* monoclinic Pd5Pt3Ge4Si4 (Pm): PBE (remark: doubtful: it includes the strain energy of another functional's geometry) E_mix (ref. Pt2GeSi and Pd2GeSi, both Pm) -12.88 meV/atom
* monoclinic PdPt3Ge2Si2 (Pm): r2SCAN (remark: doubtful: it includes the strain energy of another functional's geometry) E_mix (ref. Pt2GeSi and Pd2GeSi, both Pm) -3.714 meV/atom